First-principles data

| Formula | Symmetry | Case | Functional | Remark | ⟨τph-def⁻¹⟩ at 2 THz [ns⁻¹] | ⟨τph-def⁻¹⟩ at 3 THz [ns⁻¹] | ⟨τph-def⁻¹⟩ at 4 THz [ns⁻¹] | ⟨τph-def⁻¹⟩ at 6 THz [ns⁻¹] | ⟨τph-def⁻¹⟩ at 8 THz [ns⁻¹] | ⟨τph-def⁻¹⟩ at 12 THz [ns⁻¹] |
|---|---|---|---|---|---|---|---|---|---|---|
| 3C-CSi | No. 216 | Fe-on-Si substitution, electrically neutral, 1x10^20 defects/cc | r2SCAN + T-matrix and Boltzmann transport | this method missed its lab check | 0.10 | 0.62 | 2.7 | 55 | 130 | 61 |